According to r2SCAN, the (001) surface of HfTiGe2S2 (P4/nmm) has a γ_surf of 0.4 J/m2.